Computed values

compound & symmetry & case & functional & remark & result & measured \\
\hline
GaAl2As2P & Cm & (010) surface, 6.0 Å film & MS2 & doubtful: it includes the strain energy of another functional's geometry & surface energy σ 0.94 J/m² & - \\
MgZn2O3 & P3m1 & neutral O vacancy (site 5 of 6), 36-atom cell & PBE & - & average displacement of first-nearest-neighbor atoms away from the defect site -0.125 Å; displacement d$_{max}$ of the most displaced host atom 0.183 Å & - \\
rock-salt SrO & - & - & LDA & - & calculated smallest direct gap 3.176 eV & smallest direct gap = 5.79 eV (NaCl structure, 2 K, at X) \\
NiAl$_3$(010) slab & C2/m & t$_{film}$ = 6.9 Å & PBEsol & - & mean nearest-neighbor separation 2.529 Å; slab thickness between the outermost nuclei 5.760 Å; minimum distance between any two atoms 2.405 Å & - \\
BiNb$_2$SbS$_4$ & P$\bar{3}$m1 & - & PBE & doubtful & near-Fermi-level density of states (DOS, window half-width ≈ 0.4 eV) 0.275 states/eV per atom & - \\
CoFe(11$\bar{2}$0) slab & P$\bar{6}$m2 & t$_{film}$ = 6.1 Å & PBE & - & near-Fermi-level density of states (DOS, window half-width ≈ 0.2 eV) 1.063 states/eV per atom; electron spin polarization in an energy window around E$_F$ -64.10 % & - \\
GeSiN$_2$O(010) slab & Cc & t$_{film}$ = 8.5 Å & PBE & - & electron affinity 4.31 eV & - \\
TiNbP$_2$(100) slab & Imm2 & t$_{film}$ = 9.9 Å & rev-vdW-DF2 & - & vacuum work function 4.75 eV & - \\